First-principles data

Compound	Space group	System	Functional	Remark	Result
rhombohedral In4SnSe8	R3m, no. 160	-	the study of doping limits (r2SCAN+rVV10, against HSE06's band edges)	-	CBM energy minus n-type Fermi-level pinning energy -0.77 eV; p-type doping limit above the VBM 0.68 eV; doping limit (lesser of n-type and p-type) -0.77 eV
orthorhombic Ca3Cu4Sn4 (121)	Immm, no. 71	-	r2SCAN	-	work function Φ 3.86 eV
tetragonal NdGaSb2	I-42d, no. 122	neutral point defect V_Ga, under gallium-rich conditions	r2SCAN	-	E_form 1.01 eV
Mg2ZrO4	Imma	-	DD-RSH-CAM with spin-orbit coupling	-	theoretical excess of the smallest direct bandgap over the fundamental bandgap at the DD-RSH-CAM level 0.00 eV
Zr2TiN	Immm	dilute Hf solute	r2SCAN	-	ΔH_sol(Hf) 0.03 eV; heat of solution of hafnium at its solubility limit 0.11 eV; change in crystal volume on incorporating a single hafnium impurity -1.4 Å³
tetragonal LaBiOS2	-	-	r2SCAN+rVV10	-	volume per atom 22.7 Å3/atom
tetragonal HfMoN (001)	P4/nmm, no. 129	-	RPBE	-	RPBE adsorption energy of H 0.44 eV
orthorhombic VCo2B4 (112)	Immm, no. 71	-	r2SCAN	-	adsorption energy of the undissociated H2O molecule with the r²SCAN meta-GGA -0.74 eV
monoclinic ScGaO3	C2/m, no. 12	-	HSE06	-	theoretical smallest direct gap 5.33 eV
triclinic Y17BiIr6O36 (001)	P1, no. 1	-	r2SCAN	-	surface formation energy 1.19 J m-2
monoclinic La12Bi3SbO28	C2/m, no. 12	-	r2SCANh	-	net magnetization 0.00 μB/atom
rhombohedral BiInSe3	R3m, no. 160	-	HSE06+D3	-	net magnetization 0.00 μB/atom
pyrochlore Lu2Mn2O7 (111)	-	-	r2SCAN	may be polar	surface formation energy 1.58 J m-2
tetragonal GdNiGa5	P4/mmm, no. 123	-	r2SCAN	-	shear modulus G 49 GPa; elastic modulus (E) 124 GPa
MoF3	R-3c	(01-12) surface	r2SCAN	may be polar	surface formation energy 1.01 J m-2
Ti5O	C2/c	(311) surface	r2SCAN	-	r²SCAN adsorption energy of CO -4.484 eV
monoclinic Li2Ga2TeS3 (30-1)	C2, no. 5	-	r2SCAN+rVV10	-	surface formation energy 0.61 J m-2
orthorhombic HfGeTe4 (010)	Cmc2_1, no. 36	-	HSE06, as a correction to r2SCAN+rVV10	-	HSE06 depth of the valence band maximum below the vacuum level 4.66 eV; HSE06 electron affinity of the most stable surface 4.06 eV
orthorhombic CdAlBiTe	Pmm2, no. 25	-	r2SCAN	-	net magnetization 0.00 μB/atom
alpha-BaZr(PO4)2	C2/m, no. 12	-	r2SCAN	-	theoretical density 3.85 g/cm^3; signed distance to the hull of all other phases (positive above) -13 meV atom⁻¹; cohesive energy E_c 6.18 eV atom⁻¹
trigonal Mg2Al7	P-31m, no. 162	-	PBEsol	-	mean E_vac for a set of vacancies 0.83 eV
orthorhombic CdBe2Se3	Cmc2_1, no. 36	-	r2SCAN	-	volume per atom 20.4 Å3/atom
orthorhombic CeHf2N4	Cmcm, no. 63	-	r2SCAN	-	net magnetization 0.00 μB/atom
rhombohedral Nb4Re (10-10)	R-3m, no. 166	-	r2SCAN	-	surface formation energy 2.87 J m-2